Relaxed structures from a DFT study of CH3CH(CH2)NC(CH2)NCH(CH3)CH3 adsorbed on Ni/Si-terminated NiSi(010) (axes b < a < c)

They can include metastable forms and reference structures, such as a clean host or a free molecule. Learned potentials proposed many of the starting structures, and made any amorphous part.

A slab (C8H15N2Ni60Si60), relaxed in rev-vdW-DF2 with the first 48 atoms held:
145
Lattice="15.2252 0 0 -4.7476 11.3801 0 0 0 25" pbc="T T F"
Ni 6.304 1.151 6
Ni 13.917 1.151 6
Ni 0.941 2.584 6
Ni 8.554 2.584 6
Si 3.21 2.788 6
Si 10.822 2.788 6
Si -1.292 3.429 6
Si 6.32 3.429 6
Ni 2.184 4.944 6
Ni 9.797 4.944 6
Ni 4.434 6.378 6
Ni 12.046 6.378 6
Si -0.91 6.582 6
Si 6.702 6.582 6
Si 2.2 7.222 6
Si 9.813 7.222 6
Ni -1.936 8.738 6
Ni 5.677 8.738 6
Ni 0.314 10.171 6
Ni 7.926 10.171 6
Si 2.582 10.375 6
Si 10.195 10.375 6
Si -1.92 11.015 6
Si 5.693 11.015 6
Si 4.785 0.365 7.682
Si 12.397 0.365 7.682
Si 0.283 1.005 7.682
Si 7.895 1.005 7.682
Ni 2.552 1.209 7.682
Ni 10.164 1.209 7.682
Ni 4.801 2.643 7.682
Ni 12.414 2.643 7.682
Si 0.665 4.158 7.682
Si 8.277 4.158 7.682
Si 3.775 4.798 7.682
Si 11.388 4.798 7.682
Ni -1.569 5.003 7.682
Ni 6.044 5.003 7.682
Ni 0.681 6.436 7.682
Ni 8.294 6.436 7.682
Si 4.157 7.952 7.682
Si 11.77 7.952 7.682
Si -0.345 8.592 7.682
Si 7.268 8.592 7.682
Ni 1.924 8.796 7.682
Ni 9.537 8.796 7.682
Ni -3.439 10.229 7.682
Ni 4.174 10.229 7.682
Si 3.071 2.897 9.218
Si 6.436 3.316 9.212
Si 6.577 6.692 9.206
Si 9.943 7.091 9.198
Si 10.073 10.493 9.202
Si -1.792 10.909 9.209
Ni 6.367 1.057 9.389
Ni 13.842 1.195 9.367
Ni 8.605 2.514 9.371
Ni 0.822 2.63 9.419
Si 10.883 2.714 9.416
Si -1.374 3.473 9.41
Ni 9.856 4.837 9.404
Ni 2.088 4.991 9.405
Ni 12.107 6.295 9.386
Ni 4.331 6.43 9.374
Si -0.848 6.508 9.427
Si 2.11 7.275 9.438
Ni -1.878 8.653 9.363
Ni 5.59 8.792 9.398
Ni 0.383 10.099 9.389
Ni 7.831 10.217 9.378
Si 5.62 11.071 9.433
Si 2.671 10.299 9.464
Ni 8.282 6.441 10.65
Ni 9.565 8.768 10.618
Ni -3.456 10.244 10.637
Ni 2.536 1.181 10.658
Ni 4.775 2.661 10.658
Ni 6.051 4.993 10.652
Si 4.691 0.41 10.924
Si 8.186 4.187 10.927
Si 3.813 4.738 10.93
Si 11.704 7.992 10.915
Si 7.322 8.507 10.902
Si 0.257 0.918 11.004
Si 12.505 0.354 11.192
Si 7.92 1.093 11.198
Ni 10.227 1.192 11.2
Ni 12.383 2.664 11.2
Si 0.66 4.114 11.245
Si 11.364 4.816 11.213
Ni -1.572 4.951 11.191
Si 4.228 7.958 11.201
Si -0.378 8.678 11.191
Ni 0.603 6.437 11.261
Ni 1.939 8.744 11.256
Ni 4.159 10.274 11.329
Ni 5.998 1.417 12.504
Ni 1.221 2.264 12.547
Ni 9.478 5.168 12.522
Ni 4.729 6.098 12.527
Ni -2.29 9.023 12.545
Ni 8.24 9.802 12.501
Si 3.531 2.639 12.614
Si 6.103 3.765 12.62
Ni 2.37 4.676 12.602
Si 7.047 6.445 12.625
Ni 11.723 6.564 12.6
Si -1.291 6.868 12.617
Si 2.487 6.904 12.648
Si 9.584 7.526 12.597
Ni 5.911 8.496 12.608
Si 10.543 10.171 12.586
Ni 0.011 10.378 12.622
Si 2.236 10.657 12.64
Si -2.125 11.363 12.637
Ni 8.255 2.801 12.651
Si 6.066 10.762 12.746
Ni 14.067 0.81 12.797
Si 10.521 3.007 12.773
Si -1.048 3.105 12.777
N 10.767 0.441 14.174
N 11.473 2.661 14.303
C 11.81 1.346 14.474
C -1.451 3.825 14.502
H 11.815 4.683 14.452
H -1.131 4.88 14.526
H 4.153 11.039 14.585
H 8.571 2.137 14.683
C 13.094 0.848 14.767
C 12.28 3.775 14.887
C 9.64 0.274 15.136
H 8.372 11.187 15.096
H -0.826 3.303 15.245
H 13.825 1.494 15.251
C 8.932 1.556 15.56
H 5.813 9.897 16.032
H 8.046 1.296 16.158
H 9.578 2.217 16.152
C 12.074 3.831 16.4
C 5.363 10.849 16.35
H 11.011 3.961 16.647
H 12.633 4.681 16.817
H 10.862 0.033 16.923
H 12.438 2.911 16.884
H 4.516 10.629 17.017

A slab (C8H15N2Ni60Si60), relaxed in rev-vdW-DF2 with the first 48 atoms held:
145
Lattice="15.2252 0 0 -4.7476 11.3801 0 0 0 25" pbc="T T F"
Ni 6.304 1.151 6
Ni 13.917 1.151 6
Ni 0.941 2.584 6
Ni 8.554 2.584 6
Si 3.21 2.788 6
Si 10.822 2.788 6
Si -1.292 3.429 6
Si 6.32 3.429 6
Ni 2.184 4.944 6
Ni 9.797 4.944 6
Ni 4.434 6.378 6
Ni 12.046 6.378 6
Si -0.91 6.582 6
Si 6.702 6.582 6
Si 2.2 7.222 6
Si 9.813 7.222 6
Ni -1.936 8.738 6
Ni 5.677 8.738 6
Ni 0.314 10.171 6
Ni 7.926 10.171 6
Si 2.582 10.375 6
Si 10.195 10.375 6
Si -1.92 11.015 6
Si 5.693 11.015 6
Si 4.785 0.365 7.682
Si 12.397 0.365 7.682
Si 0.283 1.005 7.682
Si 7.895 1.005 7.682
Ni 2.552 1.209 7.682
Ni 10.164 1.209 7.682
Ni 4.801 2.643 7.682
Ni 12.414 2.643 7.682
Si 0.665 4.158 7.682
Si 8.277 4.158 7.682
Si 3.775 4.798 7.682
Si 11.388 4.798 7.682
Ni -1.569 5.003 7.682
Ni 6.044 5.003 7.682
Ni 0.681 6.436 7.682
Ni 8.294 6.436 7.682
Si 4.157 7.952 7.682
Si 11.77 7.952 7.682
Si -0.345 8.592 7.682
Si 7.268 8.592 7.682
Ni 1.924 8.796 7.682
Ni 9.537 8.796 7.682
Ni -3.439 10.229 7.682
Ni 4.174 10.229 7.682
Si 3.118 2.878 9.238
Si 6.407 3.342 9.244
Si 6.617 6.671 9.246
Si 9.901 7.153 9.267
Si 10.102 10.438 9.268
Si -1.84 10.933 9.254
Ni 6.34 1.072 9.395
Ni 13.861 1.183 9.362
Ni 8.591 2.532 9.356
Ni 0.877 2.616 9.353
Si 10.861 2.749 9.389
Si -1.341 3.463 9.401
Ni 9.844 4.881 9.396
Ni 2.125 4.993 9.369
Ni 12.089 6.327 9.381
Ni 4.367 6.422 9.371
Si -0.864 6.528 9.413
Si 2.15 7.284 9.439
Ni -1.893 8.673 9.378
Ni 5.618 8.77 9.364
Ni 0.354 10.116 9.366
Ni 7.849 10.196 9.413
Si 2.62 10.31 9.412
Si 5.643 11.044 9.395
Ni 4.779 2.66 10.746
Ni 6.052 5 10.749
Ni 2.559 1.208 10.751
Ni 8.281 6.445 10.769
Ni 9.539 8.768 10.821
Ni -3.455 10.243 10.784
Si 8.202 4.184 10.936
Si 3.804 4.747 10.944
Si 4.711 0.385 10.956
Si 0.313 0.969 10.953
Si 11.72 7.979 10.971
Si 7.253 8.523 11.015
Si 12.423 0.4 11.139
Ni 10.175 1.197 11.127
Si 0.72 4.14 11.139
Si 7.899 1.016 11.151
Ni 12.386 2.66 11.156
Si 11.39 4.781 11.172
Ni -1.541 4.956 11.186
Ni 0.655 6.446 11.188
Si 4.266 7.965 11.179
Si -0.306 8.665 11.152
Ni 4.146 10.257 11.165
Ni 1.986 8.773 11.275
Ni 6.076 1.322 12.493
Ni 9.584 5.029 12.508
Ni 4.632 6.134 12.549
Ni -2.114 8.911 12.513
Ni 8.076 10.028 12.486
Ni 14.056 0.979 12.598
Ni 1.15 2.367 12.558
Si 3.458 2.688 12.647
Ni 8.283 2.718 12.575
Si 6.143 3.653 12.634
Ni 2.337 4.728 12.607
Si 6.916 6.498 12.623
Ni 11.865 6.465 12.584
Si -1.147 6.793 12.638
Si 2.449 6.96 12.648
Si 9.716 7.332 12.621
Ni 0.118 10.342 12.649
Si 10.371 10.303 12.617
Si -2.071 11.245 12.629
Si 10.578 2.871 12.736
Si -1.046 3.204 12.669
Si 5.894 10.852 12.674
Ni 5.804 8.556 12.773
Si 2.396 10.603 12.807
H 8.737 1.636 14.337
H 0.292 9.369 14.324
N 5.202 11.262 14.26
C 10.858 2.154 14.493
N 3.062 10.228 14.491
H 11.814 1.616 14.603
C 4.437 10.127 14.583
C 9.675 1.211 14.818
C 5.134 8.925 14.793
H 4.567 8.025 15.032
H 2.361 8.274 14.977
H 10.859 2.989 15.212
H 6.129 8.996 15.241
C 0.769 9.682 15.287
C 2.247 9.317 15.353
H 0.611 10.757 15.454
H 0.208 9.121 16.05
C 9.418 1.144 16.321
H 8.555 0.51 16.554
H 9.214 2.154 16.703
H 10.305 0.745 16.838
C 2.687 9.371 16.819
H 3.765 9.218 16.947
H 2.413 10.339 17.263
H 2.162 8.583 17.378

A slab (C8H15N2Ni60Si60), relaxed in rev-vdW-DF2 with the first 48 atoms held:
145
Lattice="15.2252 0 0 -4.7476 11.3801 0 0 0 25" pbc="T T F"
Ni 6.304 1.151 6
Ni 13.917 1.151 6
Ni 0.941 2.584 6
Ni 8.554 2.584 6
Si 3.21 2.788 6
Si 10.822 2.788 6
Si -1.292 3.429 6
Si 6.32 3.429 6
Ni 2.184 4.944 6
Ni 9.797 4.944 6
Ni 4.434 6.378 6
Ni 12.046 6.378 6
Si -0.91 6.582 6
Si 6.702 6.582 6
Si 2.2 7.222 6
Si 9.813 7.222 6
Ni -1.936 8.738 6
Ni 5.677 8.738 6
Ni 0.314 10.171 6
Ni 7.926 10.171 6
Si 2.582 10.375 6
Si 10.195 10.375 6
Si -1.92 11.015 6
Si 5.693 11.015 6
Si 4.785 0.365 7.682
Si 12.397 0.365 7.682
Si 0.283 1.005 7.682
Si 7.895 1.005 7.682
Ni 2.552 1.209 7.682
Ni 10.164 1.209 7.682
Ni 4.801 2.643 7.682
Ni 12.414 2.643 7.682
Si 0.665 4.158 7.682
Si 8.277 4.158 7.682
Si 3.775 4.798 7.682
Si 11.388 4.798 7.682
Ni -1.569 5.003 7.682
Ni 6.044 5.003 7.682
Ni 0.681 6.436 7.682
Ni 8.294 6.436 7.682
Si 4.157 7.952 7.682
Si 11.77 7.952 7.682
Si -0.345 8.592 7.682
Si 7.268 8.592 7.682
Ni 1.924 8.796 7.682
Ni 9.537 8.796 7.682
Ni -3.439 10.229 7.682
Ni 4.174 10.229 7.682
Si 3.067 2.898 9.214
Si 6.438 3.315 9.209
Si 6.575 6.695 9.204
Si 9.944 7.092 9.197
Si 10.07 10.493 9.2
Si -1.79 10.905 9.206
Ni 6.368 1.055 9.39
Ni 13.841 1.195 9.366
Ni 8.606 2.512 9.377
Ni 0.819 2.63 9.417
Si 10.882 2.71 9.419
Si -1.376 3.472 9.411
Ni 9.857 4.838 9.401
Ni 2.086 4.991 9.407
Ni 12.105 6.293 9.389
Ni 4.33 6.432 9.378
Si -0.849 6.505 9.427
Si 2.109 7.274 9.436
Ni -1.878 8.65 9.362
Ni 5.59 8.795 9.396
Ni 0.385 10.098 9.392
Ni 7.829 10.219 9.381
Si 5.618 11.076 9.44
Si 2.674 10.299 9.465
Ni 2.534 1.179 10.649
Ni 4.774 2.66 10.647
Ni 6.05 4.995 10.645
Ni 8.283 6.444 10.645
Ni 9.564 8.768 10.62
Ni -3.455 10.241 10.628
Si 4.687 0.412 10.921
Si 8.186 4.194 10.918
Si 3.814 4.735 10.928
Si 11.703 7.991 10.914
Si 7.321 8.509 10.903
Si 0.258 0.914 10.999
Si 12.508 0.354 11.196
Si 7.923 1.095 11.2
Ni 10.23 1.188 11.221
Ni 12.383 2.663 11.2
Si 0.657 4.11 11.246
Si 11.357 4.805 11.221
Ni -1.576 4.948 11.192
Si 4.235 7.963 11.205
Si -0.379 8.675 11.191
Ni 0.601 6.432 11.262
Ni 1.938 8.74 11.253
Ni 4.162 10.276 11.331
Ni 5.992 1.424 12.5
Ni 1.226 2.258 12.543
Ni 9.47 5.169 12.528
Ni 4.731 6.098 12.521
Ni -2.292 9.024 12.542
Ni 8.24 9.802 12.505
Si 3.535 2.632 12.608
Ni 8.247 2.808 12.634
Si 6.109 3.771 12.62
Ni 2.372 4.67 12.598
Si 7.052 6.435 12.624
Ni 11.721 6.561 12.596
Si -1.294 6.866 12.615
Si 2.488 6.898 12.639
Si 9.585 7.527 12.599
Ni 5.919 8.492 12.615
Si 10.547 10.167 12.579
Ni 0.004 10.38 12.619
Si 2.226 10.656 12.621
Si -2.133 11.366 12.633
Ni 14.076 0.801 12.798
Si 10.51 2.997 12.789
Si -1.048 3.096 12.776
Si 6.076 10.761 12.765
N 10.776 0.413 14.233
H 8.67 0.614 14.239
N 11.479 2.651 14.306
H 11.818 4.674 14.449
C 11.806 1.335 14.487
C -1.446 3.821 14.498
H -1.128 4.877 14.518
C 13.107 0.842 14.742
C 12.286 3.769 14.887
H 4.617 9.64 14.879
C 9.483 0.446 14.981
H 8.388 11.192 15.103
H 13.831 1.5 15.219
H -0.819 3.303 15.242
H 9.327 2.543 15.613
C 4.53 10.449 15.622
C 9.361 1.534 16.041
H 3.527 10.387 16.071
C 12.093 3.839 16.401
H 5.283 10.277 16.406
H 8.423 1.366 16.591
H 11.033 3.966 16.662
H 10.192 1.484 16.762
H 12.654 4.697 16.8
H 12.469 2.928 16.89

A slab (C8H15N2Ni60Si60), relaxed in rev-vdW-DF2 with the first 48 atoms held:
145
Lattice="15.2252 0 0 -4.7476 11.3801 0 0 0 25" pbc="T T F"
Ni 6.304 1.151 6
Ni 13.917 1.151 6
Ni 0.941 2.584 6
Ni 8.554 2.584 6
Si 3.21 2.788 6
Si 10.822 2.788 6
Si -1.292 3.429 6
Si 6.32 3.429 6
Ni 2.184 4.944 6
Ni 9.797 4.944 6
Ni 4.434 6.378 6
Ni 12.046 6.378 6
Si -0.91 6.582 6
Si 6.702 6.582 6
Si 2.2 7.222 6
Si 9.813 7.222 6
Ni -1.936 8.738 6
Ni 5.677 8.738 6
Ni 0.314 10.171 6
Ni 7.926 10.171 6
Si 2.582 10.375 6
Si 10.195 10.375 6
Si -1.92 11.015 6
Si 5.693 11.015 6
Si 4.785 0.365 7.682
Si 12.397 0.365 7.682
Si 0.283 1.005 7.682
Si 7.895 1.005 7.682
Ni 2.552 1.209 7.682
Ni 10.164 1.209 7.682
Ni 4.801 2.643 7.682
Ni 12.414 2.643 7.682
Si 0.665 4.158 7.682
Si 8.277 4.158 7.682
Si 3.775 4.798 7.682
Si 11.388 4.798 7.682
Ni -1.569 5.003 7.682
Ni 6.044 5.003 7.682
Ni 0.681 6.436 7.682
Ni 8.294 6.436 7.682
Si 4.157 7.952 7.682
Si 11.77 7.952 7.682
Si -0.345 8.592 7.682
Si 7.268 8.592 7.682
Ni 1.924 8.796 7.682
Ni 9.537 8.796 7.682
Ni -3.439 10.229 7.682
Ni 4.174 10.229 7.682
Si 10.698 2.891 9.208
Si -1.164 3.293 9.196
Si -1.037 6.708 9.202
Si 2.327 7.124 9.213
Si 2.453 10.479 9.227
Si 5.805 10.906 9.216
Ni 13.977 1.043 9.399
Ni 6.213 1.193 9.404
Ni 1.002 2.505 9.383
Ni 8.455 2.629 9.369
Si 3.27 2.72 9.419
Si 6.232 3.477 9.433
Ni 2.24 4.866 9.366
Ni 9.713 4.999 9.383
Ni 4.499 6.311 9.382
Ni 11.948 6.433 9.39
Si 9.74 7.286 9.438
Ni 5.733 8.648 9.382
Ni -2.011 8.782 9.374
Ni 7.981 10.093 9.383
Ni 0.199 10.214 9.42
Si 10.257 10.296 9.424
Si -1.992 11.057 9.404
Si 6.783 6.511 9.453
Ni -1.551 4.975 10.608
Ni 0.659 6.458 10.632
Ni 10.176 1.198 10.673
Ni 12.4 2.643 10.658
Ni 1.911 8.77 10.67
Ni 4.157 10.246 10.679
Si 12.317 0.389 10.923
Si 7.936 0.942 10.934
Si 0.589 4.203 10.908
Si 11.431 4.712 10.894
Si 4.071 7.995 10.935
Si -0.377 8.518 11.025
Si 4.782 0.325 11.242
Si 0.266 0.998 11.208
Ni 2.552 1.166 11.177
Si 8.338 4.162 11.176
Si 3.751 4.904 11.184
Ni 6.057 4.954 11.246
Si 11.876 7.946 11.231
Si 7.289 8.662 11.19
Ni 9.596 8.774 11.236
Ni -3.447 10.248 11.189
Ni 4.727 2.648 11.25
Ni 8.265 6.47 11.3
Ni 13.622 1.343 12.508
Ni 8.825 2.328 12.518
Ni 1.832 5.231 12.531
Ni 12.331 6.015 12.484
Si -0.601 6.365 12.539
Ni 5.395 8.988 12.519
Ni 0.592 9.871 12.546
Ni 6.489 0.894 12.602
Si 11.147 2.642 12.627
Ni 0.624 2.768 12.583
Si 2.834 3.087 12.579
Si 6.598 3.125 12.645
Si -1.534 3.712 12.571
Ni 10.014 4.694 12.587
Ni 4.15 6.583 12.633
Si 2.011 7.566 12.637
Si 2.899 10.235 12.623
Ni 7.682 10.361 12.621
Si 5.541 11.324 12.623
Si 6.385 6.848 12.668
Si 10.111 6.972 12.738
Ni -1.771 8.43 12.844
Si 9.953 10.557 12.807
Si -1.686 10.723 12.786
N 10.912 10.153 14.292
C 2.699 0.038 14.522
H 2.904 1.121 14.537
H 0.408 1.675 14.476
C 10.127 7.826 14.486
C 11.23 8.826 14.55
H 9.143 8.274 14.685
N -2.727 8.535 14.803
H -0.327 7.29 14.967
C -3.472 11.126 15.073
H 12.526 6.428 15.191
H 10.303 6.995 15.18
H -1.306 10.931 15.173
C 0.498 1.022 15.368
H 14.704 0.805 15.721
C -2.396 7.383 15.674
C -0.888 7.356 15.909
H -3.329 10.606 16.033
H 1.031 1.599 16.138
H -0.571 8.279 16.42
H -0.612 6.493 16.534
C -3.084 7.521 17.04
H 11.047 7.574 16.977
H -2.73 8.438 17.537
H 12.404 6.666 17.679
